First-principles data

When ordered W0.5Mo0.5Rh (Cmmm, no. 65) is calculated with HSE (remark: doubtful), the mean Fermi velocity ⟨vF⟩ is 7.157 10⁵ m/s. We ran r²SCAN on CaSn2Sb (P4/mmm) (-3% biaxial strain in the (001) plane) (remark: doubtful) and found that its mean Fermi velocity ⟨vF⟩ is 8.108 10⁵ m/s and its energy difference ΔE with respect to the unstrained lattice is 12.52 meV/atom. We ran GGA-PBEsol on AlNb2Ta (P4/mmm, no. 123) (remark: doubtful) and found that its mean Fermi velocity ⟨vF⟩ is 3.282 10⁵ m/s. We ran rVV10 on BiSbAs2 (R3m) (remark: doubtful) and found that its mean Fermi velocity ⟨vF⟩ is 4.897 10⁵ m/s. We ran PBEsol+D3(BJ) on MgGa2Ge (P4/mmm) (remark: doubtful) and found that its mean Fermi velocity ⟨vF⟩ is 9.321 10⁵ m/s. When hcp Co (+2% [1-100] uniaxial strain) is calculated with mBEEF (remark: doubtful), the mean Fermi velocity ⟨vF⟩ is 3.649 10⁵ m/s. When SrMgAu2 (P4/mmm) (on the lattice of CaMgAu2) is calculated with GGA-PBEsol (remark: doubtful), the mean Fermi velocity ⟨vF⟩ is 6.780 10⁵ m/s. When Ag2ScSr (P4/mmm, no. 123) is calculated with MS-B86bl, the mean Fermi velocity ⟨vF⟩ is 4.115 10⁵ m/s. When ordered Si0.75Sn0.25 (Pm-3m, no. 221) is calculated with rev-vdW-DF2, the mean Fermi velocity ⟨vF⟩ is 9.857 10⁵ m/s. When AuSn2In (I-4m2) (on the lattice of AuAg2In) is calculated with GGA-PBEsol (remark: doubtful), the mean Fermi velocity ⟨vF⟩ is 12.80 10⁵ m/s. When AuCu2Zn (Pmmm) is calculated with r²SCAN, the mean Fermi velocity ⟨vF⟩ is 10.26 10⁵ m/s, the directionally averaged bare plasma frequency is 8.312 eV and the orientation-averaged ρλ product is 8.334 10⁻¹⁶ Ω m². We ran MS-B86bl on YBa (P6_3/mmc, no. 194) (remark: doubtful) and found that its mean Fermi velocity ⟨vF⟩ is 2.167 10⁵ m/s. When CuRuZrSc (F-43m, no. 216) (constrained to the ScZrRuIr lattice) is calculated with mBEEF (remark: doubtful), the mean Fermi velocity ⟨vF⟩ is 4.690 10⁵ m/s. We ran LAK on AuV (P4/nmm, no. 129) (constrained to the TiAu lattice) (remark: doubtful) and found that its mean Fermi velocity ⟨vF⟩ is 3.319 10⁵ m/s. We ran LDA on Pd2InAl (P4/mmm) (remark: doubtful) and found that its mean Fermi velocity ⟨vF⟩ is 8.691 10⁵ m/s. We ran LDA on vulcanite CuTe and found that its mean Fermi velocity ⟨vF⟩ is 7.309 10⁵ m/s.